{"formula": "CoSi", "sg": "P213, no. 198", "case": "freestanding (111) thin film (t = 0.76 nm), 12 atomic layers, inequivalent faces, top face Co-terminated and cut 0.71 Å above the next Si layer, ordered O overlayer of 3 atoms/nm² on the top face, T = 300 K, transport along [10-1]", "xc": "RPBE on rescaled r2SCAN geometries", "remark": "not checked against measurements; functionals differ widely on its moments", "ballistic conductance per width (Fermi level shifted by -0.2 eV) [G₀/nm]": 1.67, "ballistic conductance per width (Fermi level shifted by -0.1 eV) [G₀/nm]": 2.10, "ballistic conductance per width (Fermi level shifted by +0.1 eV) [G₀/nm]": 2.61, "ballistic conductance per width (Fermi level shifted by +0.2 eV) [G₀/nm]": 2.58}
{"formula": "surface reaction Al(N(CH3)2)2(ads) + NiCl2(ads) → Al(N(CH3)2)2Cl(ads) + NiCl(ads) on Al-terminated NiAl(100)", "xc": "rev-vdW-DF2", "remark": "the saddle is only one stage's, and another may be higher; DFT didn't follow the whole path", "Ni-Cl distance in the transition state (breaking bond) [Å]": 2.37, "Al-Cl distance in the transition state (forming bond) [Å]": 3.16, "magnitude of the transition state's imaginary frequency (rigid slab) [cm-1]": 38, "net Bader charge on the adsorbate in the transition state [e]": -2.95, "zero-point correction to the forward barrier [eV]": -0.04}
{"formula": "Si", "case": "Sb_Si–Sb_Si pair, net magnetization 0 μB (q = +2), 1 μB (q = +1)", "xc": "HSE06", "remark": "the pair isn't bound at some charges; depends on the cell's size; such values missed their lab check", "emission width at 0 K (electron capture at charge +2) [eV]": 0.04, "emission width at 0 K (hole capture at charge +1) [eV]": 0.04}
{"formula": "hydrogenated amorphous silicon-carbon alloy (a-SiC:H) with 42 at.% H (model composition Si40C44H60)", "case": "reaction Si-H + CH3OH → Si-OCH3 + H2 of one molecule with one Si-H bond, one typical 1.49 Å Si–H bond, bonded neighbours: 1 H and 3 C for the target Si, 1 Si for the outgoing H", "xc": "rev-vdW-DF2 on r2SCAN+rVV10 geometries", "remark": "barely checked against measurements; the glass is a bond-switching model; probably about 0.2 eV too low, to judge by coupled cluster on molecules", "transition-state energy (relative to the free gas and the empty glass) [eV]": 2.52, "activation barrier (from the molecule's lowest state beside the bond) [eV]": 1.79}
{"formula": "bare Cu(110)", "case": "ordered monolayer of the phosphonic acid C4H11O3P (R-PO(OH)2 → RPO3H* + ½ H2, R = butyl)", "xc": "rev-vdW-DF2", "remark": "not checked against measurements; a thicker slab binds a little more weakly; a small difference, which magnifies errors", "reaction energy per added molecule (on going from 3.19 to 3.72 per nm², negative if favourable) [eV]": -2.7, "reaction energy per added molecule (on going from 3.72 to 4.46 per nm², negative if favourable) [eV]": -2.3}
{"formula": "Zr(CH3O)(MeCp)(CH3) adsorbed on Al-terminated D023-ZrAl3(110)", "xc": "rev-vdW-DF2", "shortest bond from adsorbate Zr to surface Al [Å]": 2.93, "shortest bond from adsorbate C to surface Al [Å]": 2.17, "shortest bond from adsorbate O to surface Al [Å]": 1.87, "longest Zr-C bond length within the adsorbate [Å]": 2.59, "longest C-C bond length within the adsorbate [Å]": 1.50, "Zr-O bond length within the adsorbate [Å]": 2.20}
{"formula": "bilayer of H-WSeTe (Se-W-Te from the bottom) in AbA CaC stacking", "case": "stacking notation starts at the bottom, capitals mark anions", "xc": "optB86b-vdW", "remark": "not checked against measurements; sensitive to the choice of valence shells", "energy relative to AbA BcB stacking [meV per unit cell]": 8.17, "interlayer spacing between the facing atomic planes [Å]": 3.354}
{"formula": "single Ir interstitial in silicon-rich amorphous SiN:H with 13% H content", "case": "net charge -1, Fermi energy at midgap, cell average over ground-state sites", "xc": "r2SCAN", "remark": "not checked against measurements; the glass is a bond-switching model", "solution energy (against bulk Ir) [eV]": 0.00, "solution energy (against a free Ir atom) [eV]": -7.10}